{"formula": "TaCo₆Ti₅", "sg": "Cmmm", "case": "pressure: 20 GPa", "xc": "PBEsol", "net moment [μB/atom]": 0.00}
{"formula": "Cr₂TiNbN₄", "sg": "P2/m", "case": "magnetic ordering: 120° spiral", "xc": "HSE06", "net moment [μB/atom]": 0.00}
{"formula": "LiNi3C", "sg": "Pm-3m", "xc": "AM05", "net moment [μB/atom]": 0.00}
{"formula": "Ti₃In₂", "sg": "R3̄m", "xc": "r2SCAN", "net moment [μB/atom]": 0.35}
{"formula": "tetragonal SrRuO₃", "sg": "I4/mcm", "xc": "optB86b-vdW", "net moment [μB/atom]": 0.34, "measured": "SrRuO3 (orthorhombic): saturation moment per atom = 0.28 μB (low temperature)"}
{"formula": "PuGe", "sg": "Pnma", "case": "+1% biaxial strain in the (100) plane", "xc": "HSE06", "net moment [μB/atom]": 2.91}
{"formula": "GdYO4", "sg": "Cm", "case": "on the lattice of LuYO4", "xc": "r2SCAN", "net moment [μB/atom]": 1.17}
{"formula": "Sc₅Fe₄Cu", "sg": "P4/mmm", "xc": "r2SCAN", "net moment [μB/atom]": 0.29}
{"formula": "MnCN₂", "sg": "P6̄m2", "case": "at the lattice parameters of FeCN₂", "xc": "HSE06", "net moment [μB/atom]": 0.00}
{"formula": "CoPt₂Ni₉", "sg": "P3̄m1", "case": "-0.5% (0001) biaxial strain", "xc": "HSE06", "net moment [μB/atom]": 0.90}
{"formula": "SnTaVS₆", "sg": "P3̄1c", "xc": "TM", "net moment [μB/atom]": 0.15}
{"formula": "TiTe₃", "sg": "P4/mmm", "case": "+2% biaxial strain parallel to (110), zero out-of-plane strain", "xc": "r2SCAN", "net moment [μB/atom]": 0.47}